First-principles data

AlGa7Te2Se2S4, sheet by DFT-PBE (remark: doubtful) -> CBM depth below vacuum 3.93 eV
In3GaTe2Se2 (C2), (100) surface, 8.1 Å film by DFT-r2SCAN (remark: doubtful: the cells may differ in a second way, such as a distortion that only some of them made, so their differences needn't come from the stated change) -> E_vac − E_VBM 5.18 eV
FeNiB, slab model of the (010) surface, ~8 Å thick ({100} of the parent tetragonal lattice) by DFT-PBEsol -> cell length a 4.187 Å, unit-cell edge length b 4.955 Å, nearest-neighbor distance averaged over all atoms 2.030 Å, out-of-plane distance between the outermost atoms 6.518 Å
monoclinic Cd4HgZnSe3Te3 (Cm, no. 8) by DFT-r2SCAN -> average bond length from Cd to its 4 closest atoms 2.745 Å, average bond length from Hg to its 4 closest atoms 2.736 Å
cubic CsTlSnCl6 (F-43m, no. 216) by PET-OMat-S (machine-learned potential) -> energy relative to the composition-weighted average of Tl2SnCl6 and Cs2SnCl6 in their Fm-3m forms 4.854 meV atom⁻¹
orthorhombic FeCoNi2 (Pmmm, no. 47), (110) surface, 8.0 Å thick film by DFT-PBE -> mean density of states in a window of roughly ±0.2 eV centred on E_F 0.886 states/eV per atom, spin polarisation in the vicinity of the Fermi level -64.95 %, maximum local spin moment 2.785 μB
tetragonal lithium thiophosphate (Li3PS4) (I-42m, no. 121), (100) surface, 11.2 Å thick film by DFT (LDA) -> CBM depth below vacuum 3.60 eV
trigonal ordered Sn0.75Si0.25 (P3m1, no. 156), (11-20) surface, H-terminated 6.6 Å slab by DFT-PBEsol -> γ (relative to bulk and molecular H2) 0.319 J m⁻²